PBE+D3 run on indium monosulfide, two-dimensional structure, 180°-twisted bilayer, S-on-S stacking finished: electron affinity = 4.7 eV
rev-vdW-DF2 run on boron nitride, two-dimensional structure, two monolayers stacked with a 180° twist, nitrogen over hollow sites (remark: doubtful) finished: electron affinity = 1.9 eV